Calculated properties

We ran LAK on vacancy-ordered double perovskite cesium hexabromostannate and found that its volume is 36.2 Å³/atom.

When C15 CePt2 is calculated with DFT (PBE), the volume is 19.6 Å³/atom.